Simulation summary

A sheet of GeSb₂Se₄ (under an in-plane biaxial strain of +1.6%) was studied in rev-vdW-DF2, where its E_strain equals 3.379 meV per atom and its avg. in-plane σ2D (tension > 0) equals 1.681 N/m.

Within GFN1-xTB (tight binding), SnSi₂Ge₃ [Imm2] ([010] axis strained uniaxially by -3%) is found to have an E_strain of 6.962 meV per atom and a uniaxial stress (tension positive) of -3.071 GPa.

Within PET-OMat-S (machine-learned potential), cobalt bismuth iron oxide (CoBi₂FeO₆) [C2/m] (remark: without LO-TO splitting) is found to have a top zone-centre optical mode of 633 1/cm.

Within PET-OMat-S (machine-learned potential), a sheet of tungsten molybdenum selenide (WMoSe₄) (+2.4% uniaxial strain along the shortest lattice vector) is found to have an E_strain of 5.126 meV per atom and a uniaxial membrane stress (negative in compression) of 2.088 N/m.

A sheet of zirconium molybdenum oxide (ZrMo₂O₈) was studied in HSE06@PBE, where its ionization potential equals 10.0 eV.

Pt5RuGe2Si [Pm] (+2% biaxial strain in the (100) plane) was studied in PET-OMat-S (machine-learned potential), where its atomic volume equals 16 Å^3/atom.

Within DFT (LDA), InGa₂PBi₂ [I-4m2] ((001) plane strained biaxially by -1.5%) (remark: doubtful: the average over energy may be far from the value at the Fermi level itself, and can even change the other way) is found to have a DOS near EF (about ±0.2 eV) of 0.167 states/eV per atom.

Within DFT (r2SCAN), Zn4TeSe3 [P-43m] is found to have a calculated energy band gap of 1.6 eV.

Within hybrid DFT (HSE06), Al₄SeS₃ [P-6m2] (remark: doubtful: it includes the strain energy of another functional's geometry) is found to have an E − E(P3m1 ordering) of 0.241 meV per atom.

Within DFT-PBEsol, indium lithium zinc sulfide (InLiZnS₂) [I-4m2] is found to have a theoretical density of 4.265 g/cc, a ⟨dNN⟩ of 2.564 angstrom, a unit cell dimension a of 3.890 angstrom, a c of 12.93 angstrom and an average In-site bond length (8 nearest neighbors) of 3.328 angstrom.

Within DFT-PBE, Sr3Ti2HfO9 [P4/mmm] is found to have an enthalpy of formation of -3.2 eV atom⁻¹.

SbSeS [C2/m] (P = 1.5 GPa) was studied in hybrid DFT (HSE06), where its calculated lowest direct bandgap equals 1.298 eV.

manganese gold gallium carbide (Mn₆AuGaC₂) [P4/mmm] ((100) plane strained biaxially by -0.5%) was studied in optB88-vdW (remark: doubtful: it includes the strain energy of another functional's geometry), where its E_strain equals 0.627 meV per atom.

MgCd₄Se₂Te₃ [I-4m2] ([110] axis strained uniaxially by +1.5%) was studied in DFT (LDA), where its conduction-band effective mass equals 0.06 mₑ.

Within DFT-PBE, Li2TaSbO6 [R3] is found to have a hole effective mass (harmonic mean over directions) of 2.187 mₑ, a GH of 100.8 GPa, an isotropic Young's modulus in the Voigt–Reuss–Hill (VRH) scheme of 242.5 GPa, a C11 of 251.3 GPa and a C12 of 46.71 GPa.

Within DFT-PBEsol, a sheet of Al₂SeS (under an in-plane biaxial strain of +2%) is found to have an ionization potential of 6.0 eV.

Within DFT-PBEsol, TiZrN2 [P-6m2] (on the lattice of HfZrN2) is found to have a ⟨dNN⟩ of 2.268 angstrom and an average Ti-site bond length (6 nearest neighbors) of 2.243 angstrom.

BaPd2Bi2 [P4/mmm] was studied in DFT (r2SCAN), where its atomic volume equals 28 Å^3/atom.

Within DFT-PBEsol, Sr2RuSnO6 [C2/m] (+3% uniaxial strain along [001]) is found to have a DOS near EF (about ±0.2 eV) of 0.486 states/eV per atom, a spin polarization ratio near the Fermi energy of -99.17 % and a highest spin magnetic moment among all atomic sites of 1.332 Bohr magnetons.

BaCaTa2O6 [P4/mmm] (at 10 GPa) was studied in DFT-PBEsol, where its atomic volume equals 12 Å^3/atom.

Ca2NbWO6 [P4/m] (at 8 GPa) was studied in DFT (LDA), where its DOS near EF (about ±0.2 eV) equals 0.276 states/eV per atom.

2H-WSe₂ ((0001) plane strained biaxially by -0.8%) was studied in PBE+D3(BJ), where its strain perpendicular to the (0001) plane equals 0.321 %.

Within rev-vdW-DF2, zinc telluride (ZnTe) is found to have a GH of 22.12 GPa, an isotropic Young's modulus in the Voigt–Reuss–Hill (VRH) scheme of 57.26 GPa, a C11 of 65.31 GPa, a C12 of 36.91 GPa and a C44 of 29.78 GPa. Experimentally, ZnTe (F-43m) has a shear modulus of 23.5 GPa, a Young's modulus of 64 GPa (zincblende, isotropic polycrystal average), a C11 of 71.3 GPa (300 K), a C12 of 40.7 GPa (300 K) and a C44 of 31.15 GPa (cubic, single crystal, 298 K, constant E).

Within DFT (r2SCAN), sodium zinc arsenide (NaZnAs) [P4/nmm] is found to have a lowest zone-center optical phonon frequency (negative if imaginary) of 72.84 1/cm.